Calculated properties

r2SCAN predicts that PtPdLaCa (space group Amm2, orthorhombic) has a states at the Fermi level of 0.54 per eV per atom. r2SCAN predicts that Ti2Pd2In (space group P4/mbm) has a states at the Fermi level of 0.75 per eV per atom. r2SCAN predicts that AgTi2C (space group P63/mmc, hexagonal) has a states at the Fermi level of 0.62 per eV per atom. r2SCAN gives AgPd6Sc5 (space group Immm, orthorhombic) a states at the Fermi level of 0.61 per eV per atom.